Calculated properties

| Formula | Space group | Method | Mean atomic volume [Å³/atom] |
|---|---|---|---|
| GaInTe₃ | Cc | PET-OMat-S+D3(BJ) (machine-learned potential) | 33.0 |